Calculated properties

crystal	case	method	remark	result
OH-terminated amorphous SiO₂ (4.1 OH nm⁻²)	reaction Ru(chd)(CO)3 → Ru(chd)(CO)2* + CO (Ru(chd)(CO)3 = tricarbonyl(1,3-cyclohexadiene)ruthenium) at a full inhibitor layer of acetic acid (bound by AcOH + OH* → C2H3O2* + H2O; 3.4 per nm²), less one molecule per cell,, A = 1.45 nm² per cell	HSE06-D3(BJ)//r²SCAN+rVV10	not checked against measurements; one patch of a glass that a learned potential made; the slab has a lower form	apparent barrier (transition state vs. separated reactants) 0.91 eV; ETS − EIS, with the adsorbed state as initial state (IS) 1.61 eV; change in transition-state energy due to the inhibitor (inhibited − uninhibited, most favorable site on each) 0.12 eV; energy change of reaction from isolated reactants to adsorbed products 0.72 eV; ΔE, separated reactants → separated products 0.88 eV
clean Si₀.₇₅Ge₀.₂₅(001)-(2×1) surface of a layer commensurate with the silicon lattice (−1.0% in-plane strain)	reaction AsH3(g) → AsH2* + H* (dissociative adsorption) at the two atoms of one dimer (bare Ge and bare Ge), A = 2.36 nm² per surface cell	rev-vdW-DF2//r²SCAN+rVV10	r2SCAN+rVV10 missed its lab check on barriers; one random arrangement of the alloy	apparent activation energy (TS relative to the separated reactants) 0.07 eV; activation energy for the back reaction 1.54 eV
amorphous HfO2 with 6.7 OH per nm²	reaction O-[C4H12NSi]* + HfCl4 → O-HfCl3* + [C4H12NSi]Cl at a full inhibitor layer of bis(dimethylamino)dimethylsilane (bound by SiMe2(NMe2)2 + H* → SiC4H12N* + C2H7N; 1.7 per nm²), less one molecule per cell,, 1.19 nm² cell	ωB97M-V//r²SCAN+rVV10	not checked against measurements; from a constrained structure, not a true saddle; one patch of a glass that a learned potential made; other bonds change too	apparent barrier (transition state vs. separated reactants) -0.32 eV; ETS − EIS, with the adsorbed state as initial state (IS) 1.91 eV
bare Ru(0001)	reaction [CHO2]* + Hf(NMe2)4 → NMe2* + [CHO2]Hf(NMe2)3* (Hf(NMe2)4 = tetrakis(dimethylamido)hafnium) at a full inhibitor layer of HCOOH (bound by HCOOH → CHO2* + ½ H2; 7.6 per nm²), 1.57 nm² cell	optB88-vdW//r²SCAN+rVV10	not checked against measurements; an inhibitor lifts off the surface, over an unknown barrier; includes a rearrangement of the surface	apparent barrier (transition state vs. separated reactants) 1.19 eV; ETS − EIS, with the adsorbed state as initial state (IS) 2.30 eV
clean W(110) surface	reaction [C2H3O2]* + Mo(NMe2)4 → NMe2* + [C2H3O2]Mo(NMe2)3* (Mo(NMe2)4 = tetrakis(dimethylamido)molybdenum) at a full inhibitor layer of acetic acid (bound by AcOH → C2H3O2* + ½ H2; 7.4 per nm²), less one molecule per cell,, A = 1.48 nm² per cell	optB88-vdW//r²SCAN+rVV10	not checked against measurements; a structure isn't fully relaxed; from a constrained structure, not a true saddle	apparent barrier (transition state vs. separated reactants) 6.07 eV; ETS − EIS, with the adsorbed state as initial state (IS) 6.67 eV
PSG with a 1:8 P:Si atomic ratio (modeled as Si₃₂P₄O₇₄)	reaction P-O + H2 → P-H + H-O of one molecule with one P-O bond, single site picked for low TS energy, d(P–O) = 1.55 Å, attacked P coordination 4 O, leaving O coordination 1 P + 1 Si, ∠P–O–Si = 147°	r²SCAN+rVV10	barely checked against measurements; the glass is a bond-switching model; probably about 0.2 eV too low, to judge by coupled cluster on molecules; the highest of 2 saddles; the H passes by way of another atom; a higher saddle may lie on the way	transition state energy ETS (referenced to the free gas and pristine glass) 2.05 eV; barrier height from the molecule's lowest-energy configuration adjacent to the bond 2.08 eV
OH-terminated amorphous Al₂O₃ (7.2 OH nm⁻²)	reaction [C2H3O2]* + MoOCl4 → Cl* + [C2H3O2]MoOCl3* at a full inhibitor layer of acetic acid (bound by AcOH + OH* → C2H3O2* + H2O; 5.4 per nm²), less one molecule per cell,, A = 1.11 nm² per cell	r²SCAN+rVV10	not checked against measurements; one patch of a glass that a learned potential made; the reference layer relaxed to a lower form; the slab has a lower form	apparent barrier (transition state vs. separated reactants) 1.14 eV; ETS − EIS, with the adsorbed state as initial state (IS) 2.04 eV; energy change of reaction from isolated reactants to adsorbed products 0.07 eV
amorphous WO₃ with an OH density of 4.1 nm⁻², as a model of native W oxide	reaction Hf(NMe2)4 → HfC8H24N4(H2)* (in which the surface's O-H bond parts, with what it took from the surface in brackets; Hf(NMe2)4 = tetrakis(dimethylamido)hafnium) at a full inhibitor layer of (dimethylamino)trimethylsilane (bound by SiMe3(NMe2) + H* → SiC3H9* + C2H7N; 2.7 per nm²), less one molecule per cell,, A = 1.46 nm² per cell	HSE06-D3(BJ)//r²SCAN+rVV10	not checked against measurements; an unconfirmed saddle; one patch of a glass that a learned potential made	apparent barrier (transition state vs. separated reactants) 0.18 eV; ETS − EIS, with the adsorbed state as initial state (IS) 1.06 eV